Simulation summary

Calculations on monoclinic Sc4Y2Si6O21 (C2/m) with r2SCAN meta-GGA yield an αV/3 at 300 K (r2SCAN, full QHA) of 2.4 10⁻⁶/K, a percentage of the positive CTE contribution offset by negative-Grüneisen modes at 300 K (r2SCAN) of 34 %, a lowest linear thermal expansion coefficient in any direction at 300 K (r2SCAN) of 0.4 10⁻⁶/K and a maximum directional CTE α_max (r2SCAN, 300 K) of 3.6 10⁻⁶/K.

Calculations on tetragonal ZnBa2N2 (I4/mmm) with HSE06 hybrid DFT yield a theoretical bandgap of 1.27 eV.